compound, space group, functional, result
P-3m1 SnS2(0001)/R-3 La4Ti3O12(0001) interface, -, r²SCAN+rVV10, separation work 0.369 J/m2; shortest distance across the interface 3.20 Å; interface dipole potential 0.118 eV
"Pm-3m BaSnO3(100) grown on F-43m CuI(100), fit 2", -, r²SCAN+rVV10 with HSE06 band edges, valence band offset (BaSnO3 relative to CuI) -1.51 eV; conduction band offset (BaSnO3 relative to CuI) -1.48 eV
Fm-3m Ar(111) grown on P21/c ZrO2(110), -, r²SCAN+rVV10 with HSE06 band edges, valence band offset (Ar relative to ZrO2) -4.48 eV; conduction band offset (Ar relative to ZrO2) 0.727 eV
"Pnnm NiSb2(010)/R-3c TeO3(01-12) interface, fit 2", -, r²SCAN+rVV10, shortest distance across the interface 1.93 Å; interface dipole potential -3.39 eV
Fm-3m RbF(100)/R-3m LaCuO2(01-12) interface, -, r²SCAN+rVV10, separation work 0.563 J/m2; shortest distance across the interface 2.63 Å; interface dipole potential -1.98 eV
Fm-3m CeO2(111)/I4/mmm Bi2O2Se(101) interface, -, r²SCAN+rVV10, separation work 0.410 J/m2; shortest distance across the interface 2.56 Å; interface dipole potential 0.0650 eV
P-3m1 CaMg2As2(10-11)/Fm-3m CaS(100) interface, -, r²SCAN+rVV10, separation work 0.761 J/m2; shortest distance across the interface 2.45 Å; interface dipole potential 0.282 eV
Lu2Ti4Ga3N3, Cmcm, PBEsol, D_calc 7.94 g/cc; energy above the lowest-energy combination of other phases -10 meV atom⁻¹; DOS at EF 0.44 per eV per atom